First-principles data

rev-vdW-DF2 predicts that CO2* → CO* + O* on Rh(211) has a length of the breaking C-O bond in the transition state of 1.89 Å, a modulus of the imaginary harmonic frequency of the transition structure on a rigid slab of 419 cm⁻¹, a q_ads(TS), net Bader charge of -0.98 e and a zero-point energy correction to the forward activation energy of -0.05 eV. rev-vdW-DF2 predicts that the elementary step COOH* → CO* + OH* over the Si termination of C49-TiSi2(021) indexed with a < c < b has a length of the breaking C-O bond in the transition state of 2.18 Å, a modulus of the imaginary harmonic frequency of the transition structure on a rigid slab of 76 cm⁻¹, a q_ads(TS), net Bader charge of -0.97 e and a zero-point energy correction to the forward activation energy of -0.11 eV.